When V4Nb2N3 (space group C2/m) is calculated with PBE, the ⟨d_NN⟩ (V site, 3-fold coordination) is 2.027 Å.